Calculated properties

At the B2GP-PLYP-D3(BJ)//ωB97X-D3(BJ) level, gaseous RhBr2 (name: rhodium dibromide) (remark: not checked against measurements) shows a vertical IP of 9.64 eV, a vertical electron affinity of 3.49 eV, an EA_adiab of 3.59 eV and an anion vertical detachment energy of 3.69 eV.